Simulation summary

With r²SCAN, we obtain for an O atom (bonded to 1 In and 2 Ga at 1.87 to 2.15 Å) in a-InGaZnO4 cooled at a rate of 3 × 10¹² K/s (quenched, defect-free, sample ID 3) (remark: such values missed their lab check; a learned potential made the glass) a C_Q (e²qQ/h) of ¹⁷O of 5.03 MHz and an EFG asymmetry parameter η of 0.02.